First-principles data

r²SCAN gives the (100) surface of YCuSi3 (P2/m) (7.9 Å film) an E$_{surf}$ of 1.26 J/m^2.

PBEsol gives Mn substituting for Mo (4-fold site) in beta′-MoO$_{3}$ (1 in 8) a net spin magnetic moment per cell of 1 μ_B and a maximum site-projected spin moment of 0.681 μ_B.